Computed values

Calculations on TaIrO4 in I41md, tetragonal with HSE06 yield a calculated minimum direct band gap of 2.51 eV, a calculated band gap in the presence of spin-orbit coupling of 2.35 eV, a ρ of 10.73 g/cm^3 and an E_hull (compound itself excluded from the hull) of 42 meV/atom.

With HSE06, we obtain for Cs3KTe2O6 in P-3m1, trigonal a calculated minimum direct band gap of 4.75 eV.